Li$_2$LaIn (Fm-3m, no. 225) by WC => density of states within about 0.2 eV of the Fermi level 0.303 states/eV per atom, mean Fermi velocity 3.582 10⁵ m/s